Computed values

- wurtzite BeO doped with 50% Zn on the cation sites, cell and ions relaxed to zero stress, single Be24Zn24O48 SQS cell: r²SCAN+rVV10 average Bader charge of Be 1.76 e, average Bader charge of Zn 1.29 e, average Bader charge of O -1.52 e
- cubic nickel disilicide (No. 225), freestanding 1.24-nm-thick (111)-oriented thin film, 12 atomic layers thick, terminated on each side by Si 0.78 Å above the next Ni plane before relaxation, ordered top-side Cl adsorption at 8×10¹⁴ atoms/cm², [1-21] transport at 300 K: PBEsol on rescaled r²SCAN geometries (remark: not checked against measurements) ballistic conductance per unit width at E − EF = -0.2 eV 8.20 G₀/nm, ballistic conductance per unit width at E − EF = -0.1 eV 7.88 G₀/nm, ballistic conductance per unit width at E − EF = +0.1 eV 8.24 G₀/nm, ballistic conductance per unit width at E − EF = +0.2 eV 8.91 G₀/nm
- gaseous GeCl3(NC4H8), name: trichloro(pyrrolidino)germane: ωB97M-V without VV10//ωB97X-D3(BJ) electric dipole moment 2.95 D
- amorphous HfO2 with 6.7 OH per 100 Å² of surface, p-toluidine adsorbed, cell footprint 1.19 nm²: transition-state theory on HSE06-D3(BJ)//r²SCAN+rVV10 (remark: not checked against measurements; one patch of a glass that a learned potential made) Arrhenius desorption activation energy of the intact molecule at 250 °C 1.58 eV, 150 °C rate constant for desorption as the intact molecule, as log10(k/s⁻¹) 0.0, 250 °C rate constant for desorption as the intact molecule, as log10(k/s⁻¹) 3.6, 350 °C rate constant for desorption as the intact molecule, as log10(k/s⁻¹) 6.0, 450 °C rate constant for desorption as the intact molecule, as log10(k/s⁻¹) 7.8
- the reaction C2H2* → 2 CH* on Si-terminated TiSi(210) (axes b < c < a): RPBE//rev-vdW-DF2 transition-state energy relative to the adsorbed reactant 1.37 eV, transition-state energy relative to the gas-phase reactant -0.42 eV
- anatase TiO2 co-doped with 2 Y on Ti and 2 F on O sites per 8 formula units, most stable of the configurations tested, unstressed: r²SCAN+rVV10 (remark: this method missed its lab check; the rutile cell is partly reconstructed; the anatase cell is partly reconstructed; these methods wrongly put other TiO2 phases below rutile) energy relative to rutile -129.0 meV per formula unit
- V_O containing one H in a-In2O3, averaged over 3 sites surrounded by 4 In: hybrid DFT (HSE06) (remark: a learned potential made the glass; not checked against measurements; the RPA puts such levels lower in energy; leaves out sites that trap nothing; some of its traps are shallow in r2SCAN, and may ionise in a larger cell) (+/-) charge transition level below the CBM -1.21 eV, thermodynamic transition level ε(+1/-1) measured downwards from the CBM, after any downhill hop in each charge state -1.50 eV
- gaseous Ni(CO)3(CNMe)⁺, doublet, cation of: tricarbonyl(methyl isocyanide)nickel: ωB97X-D3(BJ) ZPE 1.918 eV